Calculated properties

ordered Cd0.75Hg0.25Se (space group P-43m, no. 215) | DFT-r2SCAN | lowest zone-center optical phonon frequency (negative if imaginary): 26.40 1/cm
LiTlSSe (space group I212121, no. 24) | MACE-MPA-0 (machine-learned potential) | lowest zone-center optical phonon frequency (negative if imaginary): 45.67 1/cm
MgSc2O4 (space group Cmce, no. 64) | DFT-r2SCAN | E_form: -3.38 eV per atom
CuHg2InSe4 (space group I-42m, no. 121) | DFT (LDA) | E_form: -0.32 eV per atom